DFT results

Within WC, a neutral magnesium-site vacancy (V_Mg) (next to 1 S and 3 Se) in ordered MgS0.5Se0.5 in R3m, rhombohedral (calculated in a cell of 32 atoms) is found to have a net spin moment of the cell of 2 μB and a largest spin moment on one atom of 0.581 μB.
Within DFT-PBE, a nitrogen-on-oxygen substitution (N_O) in tetragonal hafnium(IV) oxide (biaxial ε∥ = -2% on (001), 25% N) (remark: doubtful: the moment doesn't fit the electron count, so bands are partly filled on this k-mesh) is found to have a net spin moment of the cell of 0.645 μB and a largest spin moment on one atom of 0.209 μB.